First-principles data

DFT-r2SCAN gives the (001) surface of HfIr2Pt (C2/m) a specific surface energy of 2.3 J m⁻².
DFT-PBE gives cubic antiperovskite Ba3OSn (1 1 0) (another cut) a specific surface energy of 0.7 J m⁻².
DFT-r2SCAN predicts that ThCr2Si2-type As2BaRu2 (0 0 1) has a specific surface energy of 0.7 J m⁻².
r²SCAN+rVV10 predicts that Ca5HO4 (1 0 0) (I4/m) has a specific surface energy of 0.6 J m⁻².